We ran LDA on rhombohedral ordered Cs0.5Rb0.5O4Br0.5Cl0.5 (R3m) and found that its volume per atom is 17 Å^3/atom.
When monoclinic IrPt2PdSi4 (Pm) (uniaxially strained by -1.6% along [001]) is calculated with PET-OMAD-S (machine-learned potential), the volume per atom is 14 Å^3/atom.
We ran PBEsol on monoclinic Nb2MoAl12 (Cm) (uniaxially strained by -0.5% along [010]) and found that its volume per atom is 16 Å^3/atom.
We ran PBEsol on monoclinic SrMg3Ge8O20 (Pm) and found that its volume per atom is 11 Å^3/atom.